* Ti_Al at the (101)[010] symmetric tilt grain boundary in θ-CuAl2, A = 0.92 nm² per solute: RPBE (remark: not checked against measurements; a lower structure of the clean boundary exists) lowest segregation energy, referenced to a substitutional site in bulk CuAl2 (negative values favour segregation) -0.14 eV